Calculated properties

| Crystal | Space group | Theory | Result |
|---|---|---|---|
| chalcopyrite CaGeN2 | - | the study of doping limits (r²SCAN, against HSE06's band edges) | n-type Fermi-level pinning position below the conduction band edge 1.42 eV |
| beta-zinc oxalate | - | the study of doping limits (r²SCAN, against HSE06's band edges) | n-type Fermi-level pinning position below the conduction band edge 1.31 eV; p-type dopability limit above the valence band edge 1.53 eV |
| chalcopyrite silver indium sulfide | - | the study of doping limits (r²SCAN, against HSE06's band edges) | n-type Fermi-level pinning position below the conduction band edge -0.18 eV; p-type dopability limit above the valence band edge 0.08 eV; larger of the doping-limit offsets EC − E_lim(n) and E_lim(p) − EV 0.08 eV |
| Tl2Cu2GeSe4 | Fmm2 | the study of doping limits (r²SCAN+rVV10, against HSE06's band edges) | n-type Fermi-level pinning position below the conduction band edge 0.21 eV; p-type dopability limit above the valence band edge 0.21 eV |
| Sr2CdO3 | Immm | the study of doping limits (r²SCAN, against HSE06's band edges) | n-type Fermi-level pinning position below the conduction band edge 0.06 eV; p-type dopability limit above the valence band edge 0.51 eV |
| Ba2GeSe4 | P21/m | the study of doping limits (r²SCAN+rVV10, against HSE06's band edges) | n-type Fermi-level pinning position below the conduction band edge 0.38 eV |
| La2BeGa2O7 | P-421m | the study of doping limits (r²SCAN, against HSE06's band edges) | n-type Fermi-level pinning position below the conduction band edge 1.43 eV; p-type dopability limit above the valence band edge 2.42 eV |
| chalcopyrite ZnSnAs2 | I-42d | the study of doping limits (r²SCAN+rVV10, against HSE06's band edges) | n-type Fermi-level pinning position below the conduction band edge -0.28 eV; p-type dopability limit above the valence band edge -0.28 eV; min(n-type doping limit below CBM, p-type doping limit above VBM) -0.28 eV |